ωB97M-V/C-PCM//B3LYP-D4 gives the cleavage by F⁻ with NH4⁺ of the Si–N bond of Si(OSiH3)(NH2)2–NHSiH3, a silicon oxynitride cluster, in aqueous medium (associative reaction path, 1 M etchant as a preformed complex, 3 added explicit waters) (remark: this method missed its lab check) a Gibbs energy of the reactant complex relative to the separated reactants (25 °C) of 26.5 kJ/mol, a Gibbs energy of the first transition state relative to the separated reactants (Si-F forms, 25 °C) of 54.0 kJ/mol, a Gibbs energy of the first intermediate relative to the separated reactants (adduct, 25 °C) of 27.8 kJ/mol, a Gibbs energy of the second transition state relative to the separated reactants (H transfer, 25 °C) of 51.7 kJ/mol, a Gibbs energy of the second intermediate relative to the separated reactants (adduct, 25 °C) of 29.2 kJ/mol and a Gibbs energy of the third transition state relative to the separated reactants (Si-N breaks, 25 °C) of 37.1 kJ/mol.

r2SCAN ΔSCF on r2SCAN+rVV10 geometries predicts that a Cl atom (in CH3AlCl; bonded to Al, and to Si of the surface) of reacted AlMe2Cl (split into CH3AlCl (on Ge and Si) and CH3 (on Si)) on p(2×2) asymmetric-dimer phase of clean Si0.5Ge0.5(100) (0.82 nm⁻² coverage) (remark: its lab check passed, but had no case like this; one random arrangement of the alloy; other products may be lower) has a core-level Cl 2p3/2 binding energy (from the vacuum level of the adsorbate-free surface, calibrated to one measured line) of 204.96 eV.

ωB97M-V//ωB97X-D3(BJ) predicts that ligand exchange between ReCl5 and SiH3N(CH3)2 to give Re(N(CH3)2)Cl4 and SiH3Cl in the gas phase (remark: not checked against measurements; strong spin-orbit coupling is left out) has a reaction enthalpy at 298 K of -104.0 kJ/mol, a Gibbs energy of reaction at 100 °C and 1 bar of -102.7 kJ/mol, a Gibbs energy of reaction at 200 °C and 1 bar of -101.8 kJ/mol, a Gibbs energy of reaction at 300 °C and 1 bar of -100.8 kJ/mol and a Gibbs energy of reaction at 400 °C and 1 bar of -99.8 kJ/mol.

PBEsol with a finer k-mesh on r2SCAN+rVV10 geometries predicts that a shorted capacitor of polar (Pca21) Hf0.5Zr0.5O2 (001) between O-ended IrO2(100) electrodes (8 cation planes thick, ordered alloy, rutile IrO2 strained to fit the film, abrupt single-domain model, polarization counted from cubic fluorite, with 1/2 O removed for each outermost cation at its top interface, polarized toward the top interface) (remark: the same calculation in HSE06 missed its lab check; an electrode reconstructed; the film became distorted at an interface) has an electron barrier (interface that the polarization points away from) of 3.13 eV, an electron barrier (interface that the polarization points toward) of 1.42 eV, a hole barrier (interface that the polarization points away from) of 0.90 eV and a hole barrier (interface that the polarization points toward) of 2.61 eV.